Within PBEsol on r2SCAN+rVV10 geometries, a free-standing HfO$_2$ slab (parent phase: polar orthorhombic Pca21, orientation: (011), cation layers: 8) (c as the polar axis, uptake of 2 H$_2$O per surface plus transfer of 1 H⁺ from the positive to the negative surface, cell area 37 Å²) (remark: not checked against measurements) is found to have a surface energy (mean of both faces, relative to the crystal and free H2O at 0 K) of 0.23 J/m², an energy relative to the bulk monoclinic (P21/c) phase and free H2O at 0 K of 126.4 meV per cation and an energy of the crystal that it was cut from relative to the bulk monoclinic (P21/c) phase of 60.0 meV per cation.